The Rb_Ba defect (site 2 of 3) in Ba₅Hf₄S₁₃ (I4/mmm) (1 in 10) was studied in TM (remark: doubtful: the moment doesn't fit the electron count, so bands are partly filled on this k-mesh), where its calculated largest gap near EF equals 0.676 eV and its calculated E_LUMO − E_HOMO equals 0.000 eV. Within r²SCAN, Ag substituting for Rh (site 2 of 3) in W4Rh5Zn (P4/mmm) (10% Ag) is found to have a density of states within about 0.4 eV of the Fermi energy of 0.529 states/eV per atom. Within PET-OMat-S (machine-learned potential), the (100) surface of Ti2NbAl5 (I4/mmm) (5.9 Å film) is found to have an E_surf of 1.62 J/m2. Within rVV10, SnAt₂ (P6₃mc) is found to have a volume per atom of 43.8 Å³ per atom. Within GGA-PBEsol, MnRhAsO (P4/nmm) is found to have a density of states within about 0.4 eV of the Fermi energy of 0.351 states/eV per atom and a maximum local spin moment of 3.611 μB. An ultrathin sheet of ordered SnS₀.₂₅Se₁.₇₅ (Cm) (1 layer) was studied in PET-OMat-S+D3(BJ) (machine-learned potential), where its E_form equals -0.31 eV per atom. Zr2O (P-3m1) was studied in GGA-PBEsol, where its E_form equals -1.85 eV per atom. A (010) slab of Hg₂Zn₃S₄Se (Cm) (5.9 Å film) was studied in r2SCAN+D4 (remark: doubtful: it includes the strain energy of another functional's geometry), where its E_surf equals 0.50 J/m2. The neutral V_Rh defect in MnRh₂TeO₈ (P2/m) (24-atom cell, from the pure elements) was studied in r²SCAN (remark: doubtful), where its E_f equals 3.91 eV. The Ti_Nb defect in NbS (P-3m1) (1 in 18) was studied in r²SCAN, where its density of states within about 0.4 eV of the Fermi energy equals 0.605 states/eV per atom. Within r2SCAN+SOC, the neutral Cᵢ defect in Sc₂AuAl₃ (R-3m) (24-atom cell, from the pure elements) (remark: doubtful: it includes the strain energy of another functional's geometry) is found to have an E_f of 1.27 eV. Within r2SCAN+D3(BJ), an ultrathin sheet of ordered Zr₀.₂₅Ti₀.₇₅Te₂ (R-3m) (2 layers) is found to have a work function of 4.99 eV. A (010) slab of MgIn₂ (Cm) (10.0 Å film) was studied in HSE06, where its work function equals 3.70 eV. Within GGA-PBEsol, the neutral V_N defect (next to 3 Al and 2 Sc) in ScAl₂N₃ (P-6m2) (48-atom cell) is found to have a calculated largest gap near EF of 1.806 eV and a calculated E_LUMO − E_HOMO of 0.000 eV. In the lab, CdSiP2 (I-42d) shows a band gap of 2.2 eV. Within r2SCAN+rVV10, chalcopyrite CdSiP₂ is found to have a calculated largest gap near EF of 1.535 eV and a calculated E_LUMO − E_HOMO of 1.535 eV. Within HSE06, ScPd₆Ga₂ (C2/m) is found to have a density of states within about 0.2 eV of the Fermi energy of 0.317 states/eV per atom. Within optB86b-vdW, Cs₃KAg₂Sb₂ (Pm) is found to have an E_form of -0.43 eV per atom. Within DD-PBE0, GaSF (P3m1) is found to have a calculated VBM–CBM gap of 5.43 eV. Within GGA-PBEsol, MgAgCl₃ (P-31m) is found to have a C33 of 27.74 GPa, a C44 of 1.31 GPa and a Poisson's ratio νH in the Hill approximation of 0.387. A (110) slab of MoGaO₄ (I4₁md) (4.6 Å film) was studied in optB88-vdW, where its density of states within about 0.2 eV of the Fermi energy equals 0.467 states/eV per atom, its near-EF spin polarization equals 6.26 % and its maximum local spin moment equals 0.482 μB. Within r2SCAN+rVV10, NaO₂Cl (C2/c) is found to have a calculated VBM–CBM gap of 2.86 eV. Within GGA-PBEsol, the Zn_Cd defect (site 5 of 6) in Cd₆Se₅Te (Pm) (1 in 12) is found to have a substitutional energy of -0.07 eV. The neutral V_Au defect (site 1 of 7) in Au₁₄CuGe (Amm2) (32-atom cell, from the pure elements) was studied in OFR2 (remark: doubtful: it includes the strain energy of another functional's geometry), where its E_f equals 0.63 eV. Within r²SCAN, V₁₀MnCuSi₄ (I-42m) is found to have an E_form of -0.44 eV per atom. Within r²SCAN, a (110) slab of Sc₃Pd₂Zn (P4/mmm) (9.3 Å film) is found to have a density of states within about 0.2 eV of the Fermi energy of 0.741 states/eV per atom. ordered Ta₀.₂Nb₀.₈Mo (P4/mmm) was studied in r²SCAN, where its density of states within about 0.2 eV of the Fermi energy equals 0.629 states/eV per atom. Within MACE-MPA-0 (machine-learned potential), the neutral Nᵢ defect in YScHf₂P₄ (P2/m) (32-atom cell, from the pure elements) is found to have an E_f of 0.53 eV. The (101) surface of PdFeOTe (P4/nmm) (10.5 Å film) was studied in HSE06 (remark: doubtful: it includes the strain energy of another functional's geometry), where its E_surf equals 0.37 J/m2. Within SevenNet-0 (machine-learned potential), Ag₂BiO₃ (Pc) is found to have an E_form of -0.61 eV per atom. A (100) slab of Fr₂NbSeBr₅ (I4mm) (7.6 Å film) was studied in r2SCAN+SOC (remark: doubtful: it includes the strain energy of another functional's geometry), where its E_surf equals 0.10 J/m2. The (100) surface of Ag2Al (C2/c) (10.6 Å film) was studied in GGA-PBEsol, where its density of states within about 0.2 eV of the Fermi energy equals 0.242 states/eV per atom. A neutral Nb vacancy in Nb2CuC (P63/mmc) (32-atom cell, from the pure elements) was studied in GGA-PBEsol, where its E_f equals 3.78 eV.